We ran DFT (r2SCAN) on an O vacancy near the interface of amorphous Al2O3 on bixbyite In2O3(001) (4.7 Å into the bixbyite In2O3 from interface 1, at a site bonded to 4 In) (remark: one site in one model; shallow levels aren't counted) and found that its charge state stable throughout the bixbyite In2O3 bandgap is 2 e.